cubic Cu3Cd2Ga [P4132, #213], slab: large; r2SCAN (remark: −0.78 eV and −0.12 eV on other faces); r²SCAN adsorption energy of H -0.47 eV
orthorhombic NbBC(010) [Cmcm, #63], slab: large; r2SCAN; r²SCAN adsorption energy of H -0.45 eV